Simulation summary

anatase TiO<sub>2</sub> supercell of 8 formula units with 4 Sc and 4 Sb substituting for Ti, most stable of the configurations tested, unstressed I-4m2 structure by DD-PBE0 on r2SCAN+rVV10 geometries (remark: not checked against measurements) → calculated electronic band gap 5.28 eV
polar orthorhombic (Pca21) HfO2 with Al on 6.25% of the cation sites and compensating vacancies on 1.56% of the O sites, with the dopants filling adjacent cation planes in turn, normal to the polar phase's b axis, stress-free, Hf30Al2O63 cell by DFT-PBEsol (remark: not checked against measurements) → calculated electronic band gap (counting any defect levels) 3.86 eV
polar orthorhombic (Pca21) HfO<sub>2</sub> with Sc on 6.25% of the cation sites and compensating vacancies on 1.56% of the O sites, (111)-oriented film at +3% biaxial strain, single Hf<sub>30</sub>Sc<sub>2</sub>O<sub>63</sub> special quasirandom structure by HSE06 on r2SCAN+rVV10 geometries (remark: not checked against measurements) → calculated electronic band gap (counting any defect levels) 5.21 eV
polar o-phase (Pca21) Hf<sub>0.5</sub>Zr<sub>0.5</sub>O<sub>2</sub> containing uncompensated O vacancies at a site concentration of 1.56%, zero pressure, one Hf<sub>16</sub>Zr<sub>16</sub>O<sub>63</sub> SQS by DFT-HSE06 (remark: not checked against measurements) → calculated electronic band gap (counting any defect levels) 2.39 eV
NaCl-type ZnO with Mg substituting 58.3% of the cations, zero pressure, one Mg<sub>28</sub>Zn<sub>20</sub>O<sub>48</sub> SQS by DFT (LDA) (remark: the same calculation in HSE06 missed its lab check) → calculated electronic band gap (counting any defect levels) 2.62 eV
Ni-doped, O-deficient tetragonal HfO<sub>2</sub> (P42/nmc) with Ni on 6.25% of cation sites and compensating vacancies on 3.12% of O sites, zero pressure, one Hf<sub>30</sub>Ni<sub>2</sub>O<sub>62</sub> SQS by HSE06 on r2SCAN+rVV10 geometries (remark: not checked against measurements; the tetragonal cell is distorted, and is tetragonal only on average) → calculated electronic band gap (counting any defect levels) 4.99 eV
anatase TiO2 with 2 Sc for Ti and 2 F for O in 8 formula units, lowest arrangement found, stress-free, space group C2/m by DD-PBE0 on r2SCAN+rVV10 geometries (remark: not checked against measurements) → calculated electronic band gap 4.05 eV
rutile-type TiO<sub>2</sub>–SiO<sub>2</sub> superlattice with (001) interfaces, 1 and 3 cation planes in turn, stress-free, space group Cmmm by HSE06 on r2SCAN+rVV10 geometries (remark: not checked against measurements) → calculated electronic band gap 3.64 eV